Computed values

Crystal & Symmetry & Case & Method & Result \\
\hline
cubic dimagnesium germanide & - & (1 1 0) slab & r²SCAN & surface formation energy 0.84 J/m² \\
SrScF5 & C2/c & - & r²SCAN & net magnetization 0.00 Bohr magnetons per atom \\
1T-HfTe2 & P-3m1 & - & r2SCAN+rVV10 & incompressibility 27 GPa \\
Ga2Te & R-3m & - & r2SCAN+rVV10 & mass density 5.14 g/cm³; formation energy ΔE$_{cp}$ relative to the most competing phases 102 meV atom⁻¹; E$_{coh}$ 3.03 eV atom⁻¹ \\